Calculated properties

We ran vdW-DF-C09 on CaIrO4 (space group C2/c) (remark: doubtful: it includes the strain energy of another functional's geometry) and found that its energy of formation is -1.68 eV per atom.
When Mo2P4TaW (space group P3m1) is calculated with r2SCAN+SOC (remark: doubtful: it includes the strain energy of another functional's geometry), the energy of formation is -0.69 eV per atom.